Task: estimate the r2SCAN+rVV10 result for the Mo(110) surface carrying 4.8 adsorbed fluorine atoms per nm², with no termination before adsorption (0.84 nm^2 surface supercell) (remark: from a provisional projection).
Answer: mean ICOHP in the starting surface of the molybdenum–molybdenum back bonds that remain intact, surface Mo subsequently bonded to 1 added F -2.27 eV and ICOHP_avg,after of retained Mo–Mo back bonds for surface Mo coordinated by 1 added F -2.18 eV